Compound, Case, Theory, Remark, "E(+1/0) − E_V, with E_V of amorphous In2O3 [eV]", "E(0/-1) − E_V, with E_V of amorphous In2O3 [eV]"
V_O + N near the interface of a-HfO2 on a-In2O3, 0.0 Å from interface 1 on the amorphous HfO2 side, TASK, one site in one model; a metastable level in HSE06; the same calculation in HSE06 missed its lab check, 0.71, 0.84